Hf2CoAl8 (P4/mmm), neutral Al vacancy (site 2 of 3), 33-atom cell, from the pure elements by PET-MAD-S 1.6 (machine-learned potential) -> formation energy E_f 1.67 eV
InPd2Pt (P4/mmm), neutral In antisite on the Pt site, 32-atom supercell, elemental reference states by PET-OMat-S (machine-learned potential) -> formation energy E_f -0.65 eV
Ga3Pt4ScLa2 (P-4m2), neutral Ga antisite on the Pt site (site 2 of 3), 30-atom supercell, elemental reference states by r2SCAN+SOC -> formation energy E_f 0.91 eV
MgLaPt (P31m), neutral Mg vacancy, 27-atom cell, from the pure elements by PET-OMAD-S (machine-learned potential) -> formation energy E_f 0.95 eV
Bi3ScS6 (P21/m), neutral Bi antisite on the Sc site, 40-atom supercell, elemental reference states by r2SCAN meta-GGA -> formation energy E_f 3.96 eV
IrB3 (P63/mmc), neutral Ir vacancy, 32-atom cell, Ir-rich by MACE-MPA-0 (machine-learned potential) -> formation energy E_f 1.39 eV
CuPdHf (P4/nmm), neutral Pd antisite on the Hf site, 24-atom supercell, elemental reference states by r2SCAN+D3(BJ)-ATM (remark: doubtful: it includes the strain energy of another functional's geometry) -> formation energy E_f 1.89 eV
Hf3Nb4C2N5 (Cm), neutral N vacancy (site 3 of 5), 42-atom cell, from the pure elements by DFT (PBEsol) -> formation energy E_f 2.83 eV
Pt4Th3 (R-3), neutral Pt-site vacancy (site 3 of 3), 28-site supercell, μ_Th at the Th-rich limit by HSE06 hybrid DFT (remark: doubtful: it includes the strain energy of another functional's geometry) -> formation energy E_f 0.30 eV
SnAg3Mg4 (R-3m), neutral Sn-site vacancy, 32-atom supercell, elemental reference states by optB88-vdW (remark: doubtful: it includes the strain energy of another functional's geometry) -> formation energy E_f 0.41 eV
GaCuPd6 (P4/mmm), neutral Ga antisite on the Cu site, 32-atom supercell, elemental reference states by HSE06 hybrid DFT (remark: doubtful: it includes the strain energy of another functional's geometry) -> formation energy E_f -1.81 eV
Ga3Sr4Ge (Pmm2), neutral Ga antisite on the Ge site, 32-atom supercell, elemental reference states by DFT (PBEsol) -> formation energy E_f 0.61 eV